Task: estimate the r²SCAN result for stannite Cu2ZnSiTe4 in No. 121.
Answer: lattice dilation term of the bandgap temperature coefficient at 300 K -0.06 meV/K, lattice expansion contribution to the zero-point renormalization of the band gap -9 meV and thermal expansion contribution to the band gap renormalization at 300 K (including zero-point expansion) -21 meV

Task: estimate the r²SCAN result for ZnAl2GeN4 in No. 121.
Answer: lattice dilation term of the bandgap temperature coefficient at 300 K -0.08 meV/K, lattice expansion contribution to the zero-point renormalization of the band gap -56 meV and thermal expansion contribution to the band gap renormalization at 300 K (including zero-point expansion) -65 meV

Task: estimate the r²SCAN result for ordered In0.125Al0.875N in No. 8.
Answer: electron-phonon contribution to the band gap temperature coefficient at 300 K (fixed lattice) -0.42 meV/K, electron-phonon zero-point renormalization of the band gap (fixed lattice) -333 meV and phonon-induced band gap shift at 300 K (fixed lattice, including zero-point motion) -391 meV

Task: estimate the r²SCAN result for orthorhombic GeS in Pnma.
Answer: electron-phonon contribution to the band gap temperature coefficient at 300 K (fixed lattice) -0.27 meV/K, electron-phonon zero-point renormalization of the band gap (fixed lattice) -75 meV and phonon-induced band gap shift at 300 K (fixed lattice, including zero-point motion) -125 meV

Q: What does r²SCAN give for ZnIr2S4 in No. 227?
A: The electron-phonon contribution to the band gap temperature coefficient at 300 K (fixed lattice) is -0.34 meV/K, the electron-phonon zero-point renormalization of the band gap (fixed lattice) is -59 meV and the phonon-induced band gap shift at 300 K (fixed lattice, including zero-point motion) is -126 meV.

Q: What does r²SCAN give for BaSi(PO4)2 in No. 12?
A: The bandgap temperature coefficient dE_g/dT at 300 K is -1.08 meV/K, the zero-point motion correction to the bandgap is -682 meV, the Eg(300 K) − Eg(static lattice) is -879 meV, the change in band gap from 0 to 300 K is -197 meV and the average ion-clamped dielectric constant is 2.70.

Q: What does r²SCAN give for ordered Mg0.25Cd0.75Te in No. 121?
A: The lattice dilation term of the bandgap temperature coefficient at 300 K is -0.06 meV/K, the lattice expansion contribution to the zero-point renormalization of the band gap is -13 meV and the thermal expansion contribution to the band gap renormalization at 300 K (including zero-point expansion) is -21 meV.

Q: What does r²SCAN give for CuInTeS in No. 9?
A: The electron-phonon contribution to the band gap temperature coefficient at 300 K (fixed lattice) is -0.14 meV/K, the electron-phonon zero-point renormalization of the band gap (fixed lattice) is -28 meV and the phonon-induced band gap shift at 300 K (fixed lattice, including zero-point motion) is -59 meV.